Calculated properties

NbTi₃Ge₂ (space group P6₃/mcm) was studied in r²SCAN, where its magnetic moment equals 0.00 μB per atom.

Y₅B (space group P6₃/mmc) was studied in r²SCAN (remark: the magnetic order is undecided), where its magnetic moment equals 0.16 μB per atom.